Computed values

| Formula | Symmetry | Theory | Result |
|---|---|---|---|
| Li3Cd2PtO6 | C2/m | r2SCAN meta-GGA | volume 10.9 A^3/atom |
| YP5O14 | P1 | r2SCAN meta-GGA | distance between the nearest phosphorus and oxygen atoms 1.46 angstrom; distance between the nearest yttrium and oxygen atoms 2.27 angstrom |
| TlCuFeBr5 | C2/c | r2SCAN+U+rVV10 | E_above_hull 65 meV per atom; ρ 5.16 g/cm3; heat of formation with spin-orbit effects included -0.635 eV/atom |
| Ba3As2O | Pbam | r2SCAN+rVV10 | mean Ba Bader volume 27.4 Å^3; mean As Bader volume 36.0 Å^3; mean O Bader volume 17.6 Å^3 |
| Fr4TlCl5 | I4 | r2SCAN+rVV10 | distance between the nearest thallium and chlorine atoms 2.92 angstrom; distance between the nearest francium and chlorine atoms 3.47 angstrom |
| PbSnWO6 | P-31c | HSE06 hybrid DFT | calculated Eg 2.48 eV |
| PuPO | Cmcm | r2SCAN meta-GGA | Fermi-level density of states 0.74 per eV per atom |
| Fr2NaScCl6 | Fm-3m | r2SCAN+SOC | spin splitting of the valence band 0.00 meV; k-linear spin-splitting coefficient of the valence band 0.00 eV Å; conduction-band spin splitting Δc 0.00 meV; k-linear conduction-band spin-splitting coefficient 0.00 eV Å |
| CsK2TlBr4 | P2/m | r2SCAN+rVV10 | volume 38.1 A^3/atom |
| LaMgPdSi2 | I-4m2 | r2SCAN meta-GGA | Fermi-level density of states 0.25 per eV per atom |
| FeSb2F12 | P-1 | r2SCAN+U+rVV10 | E_above_hull 0.0 meV per atom; ρ 4.48 g/cm3; heat of formation with spin-orbit effects included -2.494 eV/atom |
| ordered In0.8Ga0.2Sn | Cmmm | r2SCAN meta-GGA | Vzz(Ga) -1.92 ×10²¹ V/m²; gallium electric field gradient (EFG) asymmetry parameter 0.52; absolute value of eQV_zz/h at the gallium nucleus 7.92 MHz; max. NQR freq. (Ga) 4.13 MHz |
| LiScPtIn | F-43m | r2SCAN meta-GGA | average Bader charge of Li 0.84 e; average Bader charge of Sc 1.57 e; average Bader charge of Pt -2.22 e; average Bader charge of In -0.19 e |
| RaZnH4 | Pnma | r2SCAN shifted to the HSE06 gap | photon energy at which the direct absorption coefficient reaches 1 μm⁻¹ 4.33 eV; calculated absorption onset relative to the band gap 0.10 eV; photon energy at which the direct absorption coefficient reaches 10 μm⁻¹ 4.68 eV; coefficient of direct absorption for 589 nm light 0.00 per μm; η_max of an ideal 0.5 μm thick solar cell (direct transitions only) 0.0 % |
| Rb3Eu(PO4)2 | P-3m1 | r2SCAN meta-GGA | 3p-projected electron count per P site in the occupied bands 1.1; mean energy of the filled phosphorus 3p states measured from the valence band edge -4.78 eV; 2p-projected electron count per O site in the occupied bands 5.0; mean energy of the filled oxygen 2p states measured from the valence band edge -2.50 eV |
| Ti2MnPt | P4/mmm | r2SCAN meta-GGA | CIELAB lightness 76; CIELAB a* (+ red, − green) 3; b* 10; CIELAB chroma C* 11 |